thortveitite (Sc2Si2O7) (space group C2/m), at 3 GPa by MGGAC → calculated minimum direct band gap 5.596 eV
orthorhombic NbSn<sub>2</sub> (space group Fddd), (001) biaxial strain, ε = +0.8% by r2SCAN → distance from tin to the furthest atom in its first coordination sphere 3.685 angstrom, strain perpendicular to the (001) plane -0.543 %
orthorhombic In<sub>7</sub>Pb<sub>5</sub> (space group Pmm2), (001) biaxial strain, ε = +2.25% by PET-MAD-S 1.6 (machine-learned potential) → V/N 28.6 A^3/atom
cubic Cs<sub>2</sub>NaInBr<sub>6</sub> (space group Fm-3m) by PET-MAD-S 1.6+D3(BJ) (machine-learned potential) → arithmetic mean of the Voigt and Reuss shear moduli 12.03 GPa, Young's modulus E in the Hill approximation 30.17 GPa, single-crystal elastic constant C11 41.18 GPa, single-crystal elastic constant C12 10.02 GPa, single-crystal elastic constant C44 10.11 GPa, polycrystalline Poisson's ratio ν (Hill average) 0.254
trigonal VSn<sub>2</sub>PtS<sub>8</sub> (space group P-3m1) by SevenNet-0 (machine-learned potential) (remark: doubtful: it includes the strain energy of another functional's geometry) → formation energy -0.43 eV atom⁻¹
trigonal ZnBi<sub>2</sub> (space group P-3m1) by PET-OMat-S (machine-learned potential) (remark: doubtful: it relaxed to a cell whose proportions differ from the given one's by over 8%) → V/N 28.6 A^3/atom
tetragonal AgCu<sub>3</sub>Bi<sub>3</sub> (space group I4mm) by MACE-MPA-0 (machine-learned potential) → lowest optical phonon frequency at Γ (imaginary shown as negative) 14.68 cm^-1
trigonal Sr<sub>3</sub>TiAl<sub>2</sub>O<sub>9</sub> (space group P-3m1) by vdW-DF3-opt1 → average DOS within approximately ±0.4 eV of the Fermi level 0.564 states/eV per atom
rhombohedral Ba<sub>2</sub>PtCu (space group R3m), (0001) biaxial strain, ε = -0.75% by PET-OMat-S (machine-learned potential) → E<sub>strained</sub> − E<sub>unstrained</sub> 1.022 meV/atom, average in-plane normal stress (+ tensile, − compressive) -0.577 GPa
triclinic Ba<sub>2</sub>Cu<sub>2</sub>Cd<sub>2</sub>Te<sub>5</sub> (space group P1), at a pressure of 1 GPa by r2SCAN → electron effective mass 0.37 m_0
orthorhombic Lu<sub>2</sub>ZnSi<sub>2</sub> (space group Immm) by r2SCAN+SOC (remark: doubtful: it includes the strain energy of another functional's geometry) → formation energy -0.65 eV atom⁻¹
triclinic C<sub>16</sub>H<sub>4</sub>F<sub>6</sub>P<sub>2</sub>O<sub>2</sub> (space group P-1) by r2SCAN+D3(BJ) → V/N 11.8 A^3/atom
rhombohedral FeNi<sub>2</sub>Au (space group R-3m), (0001) biaxial strain, ε = +1.5% by EAM (force field) → V/N 13.1 A^3/atom
AgZrPd2 (space group P63/mmc) by PET-OMAD-S (machine-learned potential) → arithmetic mean of the Voigt and Reuss shear moduli 32.20 GPa, Young's modulus E in the Hill approximation 90.22 GPa, single-crystal elastic constant C11 208.3 GPa, single-crystal elastic constant C12 140.0 GPa, single-crystal elastic constant C13 109.0 GPa, single-crystal elastic constant C33 236.1 GPa
cubic Ag<sub>4</sub>HF<sub>3</sub> (space group Pm-3m) by HSE06 → calculated band gap E<sub>g</sub> 2.01 eV
NaCl-type neptunium monosulfide by LDA (VWN) (remark: doubtful: the average over energy may be far from the value at the Fermi level itself, and can even change the other way) → average DOS within approximately ±0.2 eV of the Fermi level 3.170 states/eV per atom